Q: What does optB88-vdW//rev-vdW-DF2 give for adsorbed CH3OH on Ru(10-15) bearing 1.2 preadsorbed 2,4-dimethylpentadienyl (dmpd) groups per nm² (1.69 nm² cell, dmpd: 2,4-dimethylpentadienyl) (remark: the same calculation in rev-vdW-DF2 missed its lab check on clean surfaces)?
A: The adsorption energy (negative values indicate binding) is -0.99 eV.